DFT results

[r2SCAN+rVV10] Mo(CO)₆ on a fluorinated β-Ga₂O₃(010) slab with 2.9 terminal and 8.7 bridging F per square nanometre, not dissociated, surface concentration 0.73E14 cm-2 (remark: not checked against measurements; the surface is metastable, as it has a lower form): electronic adsorption energy ΔE_ads, exothermic negative = -1.08 eV
[r2SCAN+rVV10//rev-vdW-DF2] Al(CH3)F2 adsorbed on Al/Ni-terminated NiAl(110) (remark: the same calculation in rev-vdW-DF2 missed its lab check): adsorbate binding energy (negative = attractive) = -2.04 eV, formation energy referenced to solid Al and gas-phase CH₄, HF and H₂ = -4.07 eV
[rev-vdW-DF2//r2SCAN+rVV10] LaCp3 adsorbed on α-cristobalite SiO2(101) with 4.9 single silanols per nm², coverage 0.61 per nm², intact (remark: the same calculation in r2SCAN+rVV10 missed its lab check): electronic adsorption energy ΔE_ads, exothermic negative = -1.41 eV
[RPBE//rev-vdW-DF2] CH₃CCH on Rh(211) (remark: the same calculation in rev-vdW-DF2 missed its lab check): adsorbate binding energy (negative = attractive) = -1.93 eV, formation energy (reference species: CH₄(g), H₂(g)) = 3.03 eV